First-principles data

At the r2SCAN level, AgMg4V3O12 (I-42d) shows a theoretical density of 4.00 g/cm^3, a ΔE vs. competing phases of 8 meV/atom and an energy of cohesion of 5.50 eV atom⁻¹.

At the r2SCAN level, KTl7U2O10 (Pm) shows a theoretical density of 8.89 g/cm^3, a ΔE vs. competing phases of 15 meV/atom and an energy of cohesion of 4.64 eV atom⁻¹.

According to HSE06, C53O (No. 216) has a theoretical density of 3.56 g/cm^3 and a ΔE vs. competing phases of 224 meV/atom.

According to r2SCAN+rVV10, ZnLa4Te3 (No. 221) has a theoretical density of 6.29 g/cm^3, a ΔE vs. competing phases of 34 meV/atom, an energy of cohesion of 4.69 eV atom⁻¹ and a DOS at E_F of 0.59 per eV per atom.

According to r2SCAN+rVV10, Al4CaBaSi4O16 (No. 147) has a theoretical density of 3.07 g/cm^3, a ΔE vs. competing phases of 22 meV/atom and an energy of cohesion of 6.53 eV atom⁻¹.

At the r2SCAN level, CoFe5HfSc2 (No. 164) shows a theoretical density of 7.74 g/cm^3, a ΔE vs. competing phases of 3 meV/atom and an energy of cohesion of 4.97 eV atom⁻¹.

At the LDA level, Pt2SbTe3 (P-3m1) shows a theoretical density of 10.53 g/cm^3, a ΔE vs. competing phases of 35 meV/atom and a DOS at E_F of 0.34 per eV per atom.

According to r2SCAN, V16Ta5S40 (No. 6) has a theoretical density of 4.30 g/cm^3, a ΔE vs. competing phases of 12 meV/atom and an energy of cohesion of 4.93 eV atom⁻¹.

At the r2SCAN+rVV10 level, Sr2AlO3I (P4/nmm) shows a theoretical density of 5.12 g/cm^3, a ΔE vs. competing phases of 32 meV/atom and an energy of cohesion of 5.47 eV atom⁻¹.

At the r2SCAN+rVV10 level, Ta9S (No. 129) shows a theoretical density of 15.65 g/cm^3, a ΔE vs. competing phases of 23 meV/atom, an energy of cohesion of 8.03 eV atom⁻¹ and a DOS at E_F of 0.97 per eV per atom.

At the r2SCAN level, AlPtNb (No. 189) shows a theoretical density of 10.59 g/cm^3, an energy of cohesion of 5.96 eV atom⁻¹ and a DOS at E_F of 0.423 per eV per atom.

At the r2SCAN+rVV10 level, InMgSbTe (No. 24) shows a theoretical density of 4.69 g/cm^3, a ΔE vs. competing phases of 116 meV/atom and an energy of cohesion of 2.94 eV atom⁻¹.

At the r2SCAN level, Mg3CaSi4O12 (No. 13) shows a theoretical density of 3.19 g/cm^3, a ΔE vs. competing phases of 15 meV/atom and an energy of cohesion of 6.12 eV atom⁻¹.

According to r2SCAN, CsMg6(BF4)F12 (C2/m) has a theoretical density of 2.97 g/cm^3, a ΔE vs. competing phases of 37 meV/atom and an energy of cohesion of 4.95 eV atom⁻¹.

At the r2SCAN level, CoFe2B2 (No. 127) shows a theoretical density of 7.39 g/cm^3, a ΔE vs. competing phases of 25 meV/atom, an energy of cohesion of 5.51 eV atom⁻¹ and a DOS at E_F of 0.51 per eV per atom.

According to r2SCAN+rVV10, Ba2PO4Br (No. 57) has a theoretical density of 4.93 g/cm^3, a ΔE vs. competing phases of 2 meV/atom and an energy of cohesion of 5.68 eV atom⁻¹.

According to r2SCAN+U, CrLaO4 (No. 88) has a theoretical density of 5.27 g/cm^3 and a ΔE vs. competing phases of 16 meV/atom.

At the r2SCAN level, RuW3Hf2 (No. 166) shows a theoretical density of 15.82 g/cm^3, a ΔE vs. competing phases of 164 meV/atom, an energy of cohesion of 7.36 eV atom⁻¹ and a DOS at E_F of 0.66 per eV per atom.

According to r2SCAN, W7Ge (P4/nmm) has a theoretical density of 17.96 g/cm^3, a ΔE vs. competing phases of 31 meV/atom, an energy of cohesion of 7.43 eV atom⁻¹ and a DOS at E_F of 0.35 per eV per atom.

At the r2SCAN level, AlGaNi2Si (No. 156) shows a theoretical density of 6.22 g/cm^3, a ΔE vs. competing phases of 13 meV/atom, an energy of cohesion of 4.58 eV atom⁻¹ and a DOS at E_F of 0.24 per eV per atom.

According to r2SCAN, Co2FeHf (No. 123) has a theoretical density of 10.65 g/cm^3, a ΔE vs. competing phases of 84 meV/atom, an energy of cohesion of 5.35 eV atom⁻¹ and a DOS at E_F of 0.30 per eV per atom.

According to r2SCAN, Al2GaN3 (No. 36) has a theoretical density of 4.28 g/cm^3, a ΔE vs. competing phases of 2 meV/atom and an energy of cohesion of 5.37 eV atom⁻¹.

According to r2SCAN+rVV10, Sc3CsTe5 (No. 12) has a theoretical density of 5.06 g/cm^3 and an energy of cohesion of 4.36 eV atom⁻¹.

At the r2SCAN+U+rVV10 level, Ag14Co17Mn4O42 (P3) shows a theoretical density of 6.87 g/cm^3 and a ΔE vs. competing phases of 78 meV/atom.